With r2SCAN, we obtain for polar orthorhombic (Pca21) Hf0.5Zr0.5O2 with Y on 12.5% of the cation sites and compensating vacancies on 3.12% of the O sites ((111) film at +2% biaxial strain, one quasi-random Hf14Zr14Y4O62 cell) (remark: not checked against measurements; the polar phase is strongly distorted; linear only in small fields) a mean static permittivity (at fixed strain) of 32.5, a static permittivity normal to the film (at fixed strain) of 30.6, a static permittivity along the long axis a (at fixed strain) of 23.8, a static permittivity along b (at fixed strain) of 30.7 and a static permittivity along the polar axis c (at fixed strain) of 43.1.
Calculations on a surface O atom (bonded to H and Si, and to Hf of the adsorbate; level with the adsorbate-free surface's top heavy atom; one of 2 alike) beside intact adsorbed HfCl4 on (OH + H)/Si(100)-(2×1) (one pair per dimer, all OH on one side of the row) (surface coverage 0.85 nm⁻²) with PBEsol ΔSCF on r²SCAN+rVV10 geometries (remark: its lab check passed, but had no case like this) yield a core-level O 1s binding energy (from the vacuum level of the adsorbate-free surface, calibrated to one measured line) of 537.13 eV.
With r²SCAN+rVV10, we obtain for P42/nmc-phase ZrO₂ whose cation sites are 6.25% Ga and whose O sites are 1.56% vacant, the vacancies compensating the dopant (zero pressure, one Zr₃₀Ga₂O₆₃ SQS) (remark: not checked against measurements) a Hill bulk modulus of 189 GPa and a Hill shear modulus of 70 GPa.
With rev-vdW-DF2//r²SCAN+rVV10, we obtain for tricarbonyl(trimethylenemethane)ruthenium adsorbed on a full inhibitor layer of acetic acid (bound by AcOH + OH* → C2H3O2* + H2O; 3.4 per nm²) on amorphous SiO₂ with 4.1×10¹⁴ OH/cm² (supercell area of 1.45 nm²) (remark: not checked against measurements; one patch of a glass that a learned potential made; the slab has a lower form) a molecular adsorption energy (negative if bound) of -0.54 eV.